1. SiO₂ glass with six Si atoms per OH group (represented by Si₃₆O₇₅H₆), one triplet O2 molecule, lowest-energy interstitial site of one cell, centre 3.2 Å from the nearest pristine host atom, shortest nonbonded contact O···O 3.13 Å: PBE0-D3(BJ) on r²SCAN+rVV10 geometries (remark: not checked against measurements; the glass is a bond-switching model; the search can miss sites where the gas takes an electron or reacts) ΔE_sol (free gas → dissolved state, negative if exothermic) -0.25 eV